DFT results

Ge4 Ni6 Pt1 (#156), antimony replacing germanium (site 1 of 4), substituted fraction x = 1/12; DFT (PBEsol); energy of substitution -0.02 eV
La1 Pt4 Zn6 (#187), magnesium replacing zinc (11-fold site), substituted fraction x = 1/18; DFT (PBEsol); energy of substitution -0.40 eV
Nb1 O5 V1 (#62), hydrogen replacing oxygen (site 3 of 4), substituted fraction x = 1/20; DFT (PBEsol); energy of substitution 3.92 eV
L11 PtCu, lithium replacing platinum, substituted fraction x = 1/16; r2SCAN meta-GGA; energy of substitution -0.07 eV
pyrite-type PdN2 (Pa-3), Y substituting for Pd, 1 in 8; DFT (PBEsol) (remark: doubtful); energy of substitution -3.09 eV
Sc2Se (P-3m1), Te substituting for Se, 1 in 9; HSE06 hybrid DFT; energy of substitution 1.41 eV
Ge2 Si1 (#1), bismuth replacing germanium (site 2 of 8), substituted fraction x = 1/16; DFT (PBEsol) (remark: doubtful); energy of substitution 1.29 eV
In5Ga2As7 (P1), Te substituting for As (site 7 of 7), 1 in 14; DFT (PBEsol) (remark: doubtful); energy of substitution 0.34 eV
C1 Mo3 N3 Ta3 (#99), tungsten replacing molybdenum (next to 2 N), substituted fraction x = 1/12; TM (remark: doubtful: it includes the strain energy of another functional's geometry); energy of substitution 0.30 eV
chalcostibite copper antimony disulphide (#62), platinum replacing copper, substituted fraction x = 1/8; r2SCAN meta-GGA; energy of substitution 1.05 eV
Ti2O3 (Immm), P substituting for O (site 1 of 2), 1 in 27; HSE06 hybrid DFT (remark: doubtful: the cells may differ in a second way, such as a distortion that only some of them made, so their differences needn't come from the stated change); energy of substitution 6.39 eV
Mg2 Pd9 W1 (#123), tin replacing magnesium, substituted fraction x = 1/8; HSE06 hybrid DFT; energy of substitution -0.39 eV
AlB2-type vanadium diboride, nickel replacing vanadium, substituted fraction x = 1/8; rMS-RPBEl (remark: doubtful: it includes the strain energy of another functional's geometry); energy of substitution 2.93 eV
MgMoN2 (P63/mmc), Te substituting for Mo, 1 in 8; r²SCAN+rVV10; energy of substitution 8.38 eV
Mg2 Pd3 Sn2 (#160), silver replacing palladium (site 2 of 3), substituted fraction x = 1/12; optB86b-vdW (remark: doubtful: it includes the strain energy of another functional's geometry); energy of substitution 1.31 eV
D019 Mn3Ge, copper replacing germanium, substituted fraction x = 1/6; HSE06 hybrid DFT; energy of substitution 0.16 eV